Calculated properties

Task: estimate the HSE06 result for a vacancy of Si in beta-Si3N4 in P63/m (charge -3, spin 1/2, about Cs symmetry).
Answer: spin population summed over all N atoms 0.97 electrons and spin population summed over all Si atoms 0.03 electrons